First-principles data

When NiIrW2 [Pmm2, no. 25] (under uniaxial strain of -3% in the [100] direction) is calculated with GGA-PBEsol, the DOS near EF (about ±0.2 eV) is 0.652 states/eV per atom, the average band velocity magnitude at EF is 4.260 10⁵ m/s, the E(ε) − E(0) is 20.81 meV per atom and the σ (uniaxial, tension positive) is -16.57 GPa.